{"compound": "LiCdTi2Al2Ga2", "space_group": "Fmm2", "method": "HISS", "near-Fermi-level density of states (DOS, window half-width ≈ 0.4 eV) [states/eV per atom]": 0.284, "E_mix (ref. CdTiAlGa and LiTiAlGa, both Pmm2) [meV/atom]": 11.32}
{"compound": "Ga2BN2P", "space_group": "Imm2", "method": "DFT-r2SCAN", "mean atomic volume [A^3/atom]": 11.6}
{"compound": "CoNi2Al4(100) surface", "space_group": "C2/m", "system": "4.4 Å film", "method": "vdW-DF3-opt2", "near-Fermi-level density of states (DOS, window half-width ≈ 0.2 eV) [states/eV per atom]": 0.459}
{"compound": "HfZrZn4", "space_group": "F-43m", "system": "neutral Zr vacancy, 24-atom cell", "method": "HISS", "near-Fermi-level density of states (DOS, window half-width ≈ 0.4 eV) [states/eV per atom]": 0.569}
{"compound": "BaCuSb(11-20) surface", "space_group": "P63/mmc", "system": "4.5 Å film", "method": "DFT-PBEsol", "electron affinity (EA) [eV]": 2.61}
{"compound": "β-cristobalite silicon(IV) oxide", "space_group": "I-42d", "system": "Be-for-Si substitution (BeSi), 1 in 16", "method": "DFT-r2SCAN", "net spin magnetization integrated over the cell [Bohr magnetons]": 2, "maximum spin magnetic moment on a single atom [Bohr magnetons]": 0.382}
{"compound": "MoTiTe4", "space_group": "P-6m2", "method": "rev-vdW-DF2", "near-Fermi-level density of states (DOS, window half-width ≈ 0.4 eV) [states/eV per atom]": 0.426}
{"compound": "Fe2Co", "space_group": "I4/mmm", "system": "neutral Co vacancy, 27-atom cell, Co-rich", "method": "DFT-r2SCAN", "defect formation energy [eV]": 2.33}
{"compound": "AcHO2(100) surface", "space_group": "P21/m", "system": "13.0 Å film", "method": "DFT (LDA)", "remark": "doubtful: it includes the strain energy of another functional's geometry", "surface formation energy [J m⁻²]": 0.63}
{"compound": "Ca2CdBi2(100) surface", "space_group": "Cmc21", "system": "7.1 Å film", "method": "vdW-DF2", "remark": "doubtful: it includes the strain energy of another functional's geometry", "surface formation energy [J m⁻²]": 0.59}
{"compound": "ScBiFe2O6", "space_group": "Amm2", "system": "neutral O vacancy (next to 1 Fe), 30-atom cell", "method": "DFT-HSE06", "remark": "not the ground state", "maximum atomic displacement in the host lattice [Å]": 0.521}
{"compound": "B2 ScAg(110) surface", "space_group": "Pm-3m", "system": "12.0 Å film", "method": "DFT-PBEsol", "surface formation energy [J m⁻²]": 1.27}
{"compound": "Zr3Cr2N5(100) surface", "space_group": "C2/m", "system": "13.1 Å film", "method": "DFT-PBEsol", "surface formation energy [J m⁻²]": 2.24}
{"compound": "Co4InS8(001) surface", "space_group": "F-43m", "system": "4.8 Å film", "method": "PBEsol+DMFT", "calculated band-gap energy [eV]": 0.00}
{"compound": "ordered Hf0.75Zr0.25S1.25Te0.75", "space_group": "P3m1", "system": "neutral antisite Te on the S sublattice (TeS) (site 1 of 5), 48-atom cell, from the pure elements", "method": "rev-vdW-DF2", "remark": "doubtful: it includes the strain energy of another functional's geometry", "defect formation energy [eV]": 1.48}
{"compound": "ordered Hg0.4Cd0.6S0.6Te0.4", "space_group": "Cm", "method": "Stillinger-Weber (force field)", "mean atomic volume [A^3/atom]": 28.1}